Computed values

scalar-relativistic MP2 predicts that an isolated system of one neutral boron atom and one neutral rhodium atom (lowest-energy state found, zero impact parameter, as a function of c.m. collision energy) (remark: not checked against measurements) has a distance of closest approach r0 at E = 1 eV of 1.236 Å, a distance of closest approach r0 at E = 3 eV of 1.200 Å, a distance of closest approach r0 at E = 10 eV of 1.110 Å, a distance of closest approach r0 at E = 30 eV of 0.972 Å, a distance of closest approach r0 at E = 100 eV of 0.781 Å and a distance of closest approach r0 at E = 300 eV of 0.581 Å.
rev-vdW-DF2 on r2SCAN+rVV10 geometries gives one Ar atom in organosilicate glass (SiCOH) with CH2 as a quarter of its bridges (modelled as Si32C16O48H32) (at one cell's lowest site, centred 3.32 Å from the nearest atom of the undisturbed glass, closest contact Ar to H 3.33 Å) (remark: not checked against measurements; the glass is a bond-switching model) an incorporation energy relative to the isolated gas species (negative if bound) of -0.23 eV.
DFT (r2SCAN) gives an extra magnesium atom in phosphosilicate glass with a 1:8 P-to-Si ratio (charge state 0, ground-state site in each structural model, averaged over models) (remark: not checked against measurements; the glass is a bond-switching model) a dissolution energy relative to bulk Mg of -1.42 eV and a solution energy with a gas-phase Mg atom as reference of -3.13 eV.
DFT (r2SCAN) gives the N-H pair (N_O–H_i) in monoclinic hafnium oxide (O site with Hf coordination number 3 and average bond distance 2.08 Å, supercell moment 0 μB for charge +2, 1 μB for charge +1) (remark: one charge is never the lowest (negative U); from an extrapolated curve; such values missed their lab check) a structural relaxation energy of the q = +2 state from the atomic positions of the q = +1 state of 2.48 eV and a structural relaxation energy of the q = +1 state from the atomic positions of the q = +2 state of 3.76 eV.
DFT (r2SCAN) gives iridium in place of an tantalum atom in amorphous Ta40W35Si25 (site average) (remark: a learned potential made the glass) a Bader effective charge of Ir, positive for electron loss of -1.37 e, a QTAIM atomic volume of Ir of 19.7 Å³, a local magnetic moment of Ir of 0.0 Bohr magnetons and a distance from Ir to its nearest neighbor of 2.45 Å.
r2SCAN+rVV10 gives the reaction SiH2(g) + Cl* → SiH2Cl* (insertion in a surface bond) at a surface Si atom that is rebonded to a step on Cl-covered Si(001)-2×1 with rebonded SB steps (4.73 nm² cell) (remark: not checked against measurements; a higher saddle may lie on the way; other bonds change too; the product isn't quite the equation's) an activation energy of the reverse reaction of 0.65 eV.
DFT (r2SCAN) gives a freestanding 5.01 nm thick membrane with (100) surface orientation, made of Cu (copper) (space group Fm-3m) (28-layer slab at 300 K, current in the [001] direction) (remark: not checked against measurements) a ballistic conductance normalised to width of 70.4 G₀/nm, a Sharvin conductance per unit cross section GSh/A of 1.09 ×10¹⁵ S/m², a ballistic conductance per unit area relative to bulk of 0.984 and a σ/σ_bulk (same constant τ) of 0.965.
LAK on r2SCAN geometries gives an In atom (bonded to 6 O at 2.13 to 2.35 Å) in a-In–Ga–Zn–O with cation ratio In:Ga:Zn = 4:2:3 (melt-quench model no. 5, without defects) (remark: such values missed their lab check, which had only other elements; a learned potential made the glass) a QCC C_Q for In-115 of -145 MHz.